Computed values

[ωB97M-V//ωB97X-D3(BJ)] gas-phase reaction e + SiCl3(OCH2CF3) → SiCl3 + OCH2CF3⁺ + 2e with rearrangement of the cation (remark: not checked against measurements): thermochemical onset at 0 K = 12.83 eV
[r2SCAN+rVV10] bare W(110) surface, dicarbonyl(cyclopentadienyl)(ethyl)ruthenium adsorbed, supercell area of 1.13 nm²: dipole moment change per cell upon adsorption (positive end outward = positive) = 0.70 e Å, Φ(with adsorbate) − Φ(without adsorbate) = -1.14 eV, ZPVE contribution to the adsorption energy = -0.09 eV, entropy change upon adsorption within the harmonic approximation, T = 250 °C, p = 1 bar = -249 J/(mol K)
[r²SCAN] amorphous In-Ga-Zn oxide (In:Ga:Zn = 3:2:1), O atom (neighbours In at 2.13 Å (which has 5 O), Zn at 2.15 Å (4 O), In at 2.17 Å (5 O), In at 2.18 Å (5 O); 2.94 Å from the defect) at an O vacancy holding one H (charge -1; as H on metal; the missing O was bonded to 3 In and 1 Ga; nearest metals Ga at 2.0 Å, In at 2.3 Å, In at 2.3 Å, In at 2.8 Å and Zn at 3.5 Å) (remark: such values missed their lab check; a learned potential made the glass; it may ionize in a larger cell; metals trap two of the electrons, and in HSE06 such forms are almost never as stable as charge +1; includes a lasting rearrangement of the glass): oxygen-17 quadrupolar coupling C_Q = 3.24 MHz, EFG asymmetry parameter η = 0.16
[r2SCAN+rVV10] monoclinic (P21/c) ZrO2 with Si on 6.25% of the cation sites and uncompensated vacancies on 1.56% of the O sites, stress-free, one quasi-random Zr30Si2O63 cell: unit-cell angle β = 100.1 deg, cell volume normalized per cation site = 34.99 Å³
[r2SCAN on HSE06 geometries] zircon-type hafnium(IV) silicate, Vac(O)–Vac(Si) center, charge -3, spin 1/2, about Cs symmetry, nucleus: O with 1 Si at 1.63 Å and 2 Hf at 2.19 Å, 2.19 Å from the atom with the most spin: oxygen-17 quadrupole coupling constant (QCC) = -3.31 MHz, atomic spin population (Voronoi partitioning) = 0.074 electrons
[HSE] niobium gallium carbide MAX phase [P63/mmc, hexagonal], r2SCAN-relaxed structure: resistivity–mean free path product for transport along a, constant-λ approximation = 10.9 ×10⁻¹⁶ Ω m², (ρ₀λ)_c, constant mean free path = 27.3 ×10⁻¹⁶ Ω m², ρλ product (constant mean free path, from the direction-averaged conductivity) = 13.6 ×10⁻¹⁶ Ω m²
[r²SCAN] tetragonal ZrO2:Y,Ta (P42/nmc, 6.25% Y and 6.25% Ta relative to all cations), film constrained in plane to the (001) net of the polar phase, biaxially strained by -2%, own lowest-energy orientation, alloy modeled by one Zr28Y2Ta2O64 SQS (remark: not checked against measurements): calculated energy band gap (counting any defect levels) = 4.36 eV
[ωB97M-V//ωB97X-D3(BJ)] gas-phase protolysis Ir(MeCp)(cod) + HCOOH → Ir(HCOO)(cod) + MeCpH, MeCpH: 1-methylcyclopentadiene, cod: 1,5-cyclooctadiene (remark: this method missed its lab check on transition metals' reaction enthalpies): ΔH_rxn at 298 K = 92.9 kJ mol⁻¹, Gibbs free energy of reaction at 100 °C and 1 bar = 86.7 kJ mol⁻¹, Gibbs free energy of reaction at 200 °C and 1 bar = 84.9 kJ mol⁻¹, Gibbs free energy of reaction at 300 °C and 1 bar = 83.1 kJ mol⁻¹, Gibbs free energy of reaction at 400 °C and 1 bar = 81.3 kJ mol⁻¹
[r²SCAN] LuNiC2 [Amm2, orthorhombic] (remark: not checked against measurements; the lattice has imaginary phonons at 295 K in one or more functionals): C-p fraction of the projected DOS at the Fermi energy = 28 %
[ωB97M-V//r2SCAN+rVV10] WCl5 adsorbed on bare amorphous InGaZnO4, coverage 0.86 per nm², intact (remark: not checked against measurements; partly dissociated, with a bond stretched by over 18%; one small patch, and a learned potential made the glass; a bond of the surface opens): ΔE_ads (negative means binding) = -4.09 eV
[scalar-relativistic r2SCAN] an isolated pair of neutral B and Mo atoms, lowest electronic state found, spin-unrestricted: ⟨S²⟩ at 0.125 Å = 0.75, ⟨S²⟩ at 0.15 Å = 0.75, ⟨S²⟩ at 0.2 Å = 0.75, ⟨S²⟩ at 0.25 Å = 0.75, ⟨S²⟩ at 0.3 Å = 0.76, ⟨S²⟩ at 0.35 Å = 0.75
[r2SCAN+rVV10//rev-vdW-DF2] Al(CH2CHCH2)(C2H5)2 adsorbed on IrAl(110) exposing both Al and Ir atoms (remark: the same calculation in rev-vdW-DF2 missed its lab check): binding energy to the surface (negative if bound) = -3.39 eV, formation energy w.r.t. Al(s) + CH4(g) + H2(g) = 3.40 eV
[transition-state theory with Eckart tunneling on r2SCAN-D4//ωB97X-D3(BJ)] gas-phase ligand-exchange reaction InCl3 + SiH2Cl2 → InHCl2 + SiHCl3 (remark: not checked against measurements): log₁₀ of the second-order rate constant (cm³ molecule⁻¹ s⁻¹) in the infinite-pressure limit at 100 °C = -23.2, log₁₀ of the second-order rate constant (cm³ molecule⁻¹ s⁻¹) in the infinite-pressure limit at 200 °C = -21.4, log₁₀ of the second-order rate constant (cm³ molecule⁻¹ s⁻¹) in the infinite-pressure limit at 300 °C = -20.3, log₁₀ of the second-order rate constant (cm³ molecule⁻¹ s⁻¹) in the infinite-pressure limit at 400 °C = -19.4
[r²SCAN] amorphous Ga-Zn-O with Ga:Zn = 2:1, Ga atom (bonded to 4 O at 1.83 to 1.91 Å) (the lower in coupling of 2 such), non-defective cell, melt-quench realization 2 (remark: such values missed their lab check; a learned potential made the glass): ⁷¹Ga QCC (C_Q) = -21.0 MHz, EFG asymmetry parameter η = 0.19
[detailed balance with unit sticking on rev-vdW-DF2] O2 on the Mo/Si-terminated (110) surface of tetragonal MoSi2 (remark: this method missed its lab check on binding energies; some starts fell apart, so it may be short-lived): desorption rate constant at 200 °C, log10(k/s⁻¹) = -12.6, desorption rate constant at 300 °C, log10(k/s⁻¹) = -7.5, desorption rate constant at 400 °C, log10(k/s⁻¹) = -4.0
[r2SCAN+rVV10] P21/c ZrO2 with 3.12% of the cations replaced by Ba, charge-balanced by O vacancies at 1.56% site concentration, film constrained in plane to the (001) net of the polar phase, biaxially strained by +3%, own lowest-energy orientation, alloy modeled by one Zr31BaO63 SQS: cell volume normalized per cation site = 35.93 Å³, mean in-plane stress (tensile positive) = 3.0 GPa
[harmonic transition-state theory on r2SCAN+rVV10//rev-vdW-DF2] COOH* dissociation to CO* + OH* on Si-terminated TiSi2 (C54) (111) (remark: the same calculation in rev-vdW-DF2 missed its lab check on barriers): log10 k_fwd (s⁻¹) at 200 °C = 6.3, log10 k_fwd (s⁻¹) at 300 °C = 7.7, log10 k_fwd (s⁻¹) at 400 °C = 8.6, log10 kb (s⁻¹ per site, unit coverages) at 300 °C = -4.6
[HSE06-D3(BJ)//r2SCAN+rVV10] (2×1) Si(100) with H on every dimer atom, one each, etch step (*Ge)(*Si)(*SiH)SiF + HF(g) → (*Ge)(*Si)SiF2 + *SiH2 (HF breaking the Si-Si dimer bond; Ge in place of one of the site's Si neighbours), cell area 1.18 nm² (remark: r2SCAN+rVV10 missed its lab check on barriers): activation energy from the adsorbed state = 1.56 eV, energy of the TS referenced to the separated reactants = 1.23 eV, reverse reaction barrier = 2.62 eV
[rev-vdW-DF2] C–B bond scission in BC* to give C* and B* on Si-terminated NiSi2(111): r(B···C) of the scissile bond in the transition structure = 2.48 Å, TS imaginary mode frequency with a frozen slab (absolute value) = 207 1/cm, net adsorbate charge at the transition state from Bader analysis = -2.53 e, change in forward activation energy on including zero-point energy = -0.05 eV
[r2SCAN+rVV10] 1T-TiS2 monolayer, free-standing, with adjacent upper-face and lower-face S vacancies at minimum separation and one Au atom (remark: not checked against measurements; the empty opening is metastable; leaving the opening costs more): ΔE‡ for passage through the sheet, relative to the landing site = 1.41 eV
[r²SCAN] amorphous In-Zn-O with In:Zn = 5:1, O atom (bonded to 4 In and 1 Zn; 2.87 Å from the defect) at interstitial H (charge -1; as H on metal; nearest metals In at 1.9 Å, In at 1.9 Å, Zn at 2.8 Å, Zn at 2.9 Å and In at 3.1 Å) (remark: such values missed their lab check; a learned potential made the glass; usually not the lowest form at this charge; includes a lasting rearrangement of the glass): oxygen-17 quadrupolar coupling C_Q = 1.64 MHz, EFG asymmetry parameter η = 0.87
[r²SCAN] N_O in amorphous In-Ga-Zn-O (In:Ga:Zn = 2:1:3), at an O site originally bonded to Ga at 1.86 Å, Zn at 1.95 Å, Ga at 1.95 Å (remark: a learned potential made the glass; not checked against measurements, and a related check on crystals missed; a single hole may be bound too weakly; one site in one model): transition level ε(1+/0) measured down from the CBM = 0.45 eV, transition level ε(0/1-) measured down from the CBM = 0.67 eV, transition level ε(1+/0) measured from the VBM = 0.67 eV, transition level ε(0/1-) measured from the VBM = 0.45 eV
[transition-state theory on optB88-vdW//r2SCAN+rVV10] NH2/OH/NH-terminated amorphous Si2N2O (1.7, 3.4 and 3.4 groups/nm², respectively), reaction N-H* + Ge2H6 → N-GeH3* + GeH4, at a gas pressure of 10 Pa, in a 1.18 nm² simulation cell (remark: r2SCAN+rVV10 missed its lab check on sticking probabilities; a higher saddle may lie on the way; an approximate top, which may be no true saddle; its edge-sharing tetrahedra may be unusually reactive; one patch of a glass that a learned potential made; the slab has a lower form; with estimated vibrations): Arrhenius Ea of the reaction from the adsorbed state at 250 °C = 1.61 eV, log k (base 10, k in s⁻¹) for the surface reaction from the adsorbed state at 250 °C = -3.7, log10 of the rate constant of the reverse reaction in s⁻¹ at 250 °C = 0.4, base-10 logarithm of the reactive sticking coefficient, 250 °C = -15.2
[ωB97M-V//ωB97X-D3(BJ)] gas-phase dissociation Si(CH2tBu)Cl3⁺ → SiCl3⁺ + CH2tBu (remark: not checked against measurements): E_diss at 0 K = 1.89 eV